Simulation summary

formula	symmetry	case	theory	remark	result
gaseous CdF2	-	name: cadmium difluoride	ωB97X-D3(BJ)	-	central atom–ligand distance d(Cd–F) 1.928 angstrom; F–Cd–F angle 180 degrees
reaction EtCpH* → (EtCp)* + H* on Si-terminated NiSi2(111)	-	EtCpH: 1-ethylcyclopentadiene	RPBE//rev-vdW-DF2	not checked against measurements	reaction energy E$_{rxn}$, non-interacting separate adsorbates 0.07 eV
amorphous mixed oxide of indium, gallium and zinc in the atomic proportions 1:1:2	-	O atom (bonded to 2 Ga and 1 Zn; 3.43 Å from the defect) at an O vacancy (charge 0; the missing O was bonded to 1 In and 2 Zn; nearest metals In at 1.8 Å, Zn at 1.8 Å, Zn at 2.2 Å, Zn at 2.8 Å and In at 3.4 Å)	HSE06 on r2SCAN geometries	such values missed their lab check; a learned potential made the glass	oxygen-17 quadrupolar coupling C_Q 4.54 MHz
a-Al$_2$O$_3$ (7.2 OH/nm²)	-	surface O atom (bonded to 2 Al, and to C of the adsorbate; 0.9 Å below the adsorbate-free surface's top heavy atom) beside reacted CH2 (turned into CH3 (with H from the slab, on O)), surface coverage 0.90 nm⁻²	HSE06 ΔSCF on r2SCAN+rVV10 geometries	one small patch, and a learned potential made the glass; the surface is metastable, as it has a lower form; other products may be lower	E$_B$(O 1s) (adsorbate-free surface E$_{vac}$ = 0, calibrated to one experimental line) 537.63 eV; ΔBE(O 1s) vs. the substrate peak 1.64 eV
bare TiN(100)	-	O atom (bonded to C, and to Ti of the surface) of intact adsorbed tBuCOOH, coverage 0.86 per nm²	r2SCAN+rVV10	at best metastable, as a reacted form is lower	oxygen–carbon bond length 1.34 angstrom; adsorbate–substrate bond distance d(O–Ti) 1.98 angstrom; vertical distance above the highest heavy atom of the adsorbate-free surface 1.9 angstrom
sinoite (disilicon dinitride oxide)	-	H in an interstitial position adjacent to H in an interstitial position, lowest-energy configuration for each charge state	DD-r2SCAN	not checked against measurements	relaxation volume in charge state 0 5.6 Å3; rate of change of formation energy with (001) in-plane biaxial tensile strain at charge 0 -90 meV/%; strain derivative of the defect formation energy under uniaxial tension along [100], charge state 0 -11 meV/%
fragmentation of adsorbed CH$_3$C(CH)NCCH$_2$ into CH$_3$CCH and CH$_2$CN adspecies on Si-terminated CoSi$_2$(111)	-	-	harmonic transition-state theory on rev-vdW-DF2	this method missed its lab check on barriers	log10 of the forward rate constant in s⁻¹ at 200 °C 0.7; log10 of the forward rate constant in s⁻¹ at 300 °C 2.8; log10 of the forward rate constant in s⁻¹ at 400 °C 4.3; log10 of the reverse reaction rate per site in s⁻¹ at unit coverages and 300 °C 3.9
amorphous WO3 with 4.1 OH per nm² (a model of tungsten's native oxide), carrying the product of O-H* + MoO2Cl2 → O-MoO2Cl* + HCl	-	H2 adsorbed, surface cell area 1.46 nm²	transition-state theory on rev-vdW-DF2//r2SCAN+rVV10	not checked against measurements; one patch of a glass that a learned potential made; the precursor's own reaction is doubtful	log10[k$_{des}$,mol (s⁻¹)] at 150 °C 12.5; log10[k$_{des}$,mol (s⁻¹)] at 250 °C 12.4; log10[k$_{des}$,mol (s⁻¹)] at 350 °C 12.3; log10[k$_{des}$,mol (s⁻¹)] at 450 °C 12.2
cubic NbC (niobium monocarbide)	Fm$\bar{3}$m	neutral C vacancy defect, chemical-potential range limited by precipitation of the pure elements or by vacancies forming spontaneously, without other compounds as competing phases	r2SCAN meta-GGA	not checked against measurements	energy of formation at Nb-rich chemical potentials 0.00 eV; energy of formation at C-rich chemical potentials 0.06 eV
the gas-phase dissociative ionization e⁻ + CdCl → Cd⁺ + Cl + 2 e⁻	-	-	PBE0-D3(BJ)//ωB97X-D3(BJ)	not checked against measurements	thermochemical threshold E$_{th}$(0 K) 10.78 eV
clean, distorted cubic TaN(100) surface	-	C atom (bonded to 3 H and Al) of intact adsorbed AlMe3, surface coverage 0.65 nm⁻²	r2SCAN ΔSCF on r2SCAN+rVV10 geometries	not checked against measurements; the thin slab distorts; the surface is metastable, as it has a lower form; the slab is probably too thin, so it may be 0.4 eV off	shift in C 1s binding energy from that of C bonded to 3 H and Al in gaseous trimethylaluminum (TMA), after adding the surface's pre-adsorption work function -1.86 eV; initial-state part of the C 1s shift (relative to C bonded to 3 H and Al in gaseous AlMe3, after adding the adsorbate-free surface's work function) 0.28 eV; final-state (screening) part of the C 1s shift (relative to C bonded to 3 H and Al in gaseous AlMe3, after adding the adsorbate-free surface's work function) -2.14 eV
gaseous MgBr(NH2)⁺	-	doublet, cation of: amidobromomagnesium	ωB97X-D3(BJ)	-	Hirshfeld atomic charge of Mg 0.86 e; Hirshfeld atomic charge of Br -0.22 e; Hirshfeld fragment charge of the amide (NH2) ligand 0.36 e; Hirshfeld spin population on the Mg atom 0.04; Hirshfeld spin population on the Br atom 0.00; Hirshfeld spin population on the NH2 ligand 0.96